Computed values

| compound | symmetry | theory | O a-axis RMS displacement at 298 K [Å] | u_rms(O) along b at 298 K [Å] | rms displacement of O along c at 298 K [Å] |
|---|---|---|---|---|---|
| monoclinic manganese metavanadate | C2/c | r2SCAN+U | 0.119 | 0.157 | 0.122 |